Q: What does PBEsol give for monoclinic TaW2Mo3 (Pm)?
A: The formation energy per atom is -0.06 eV per atom.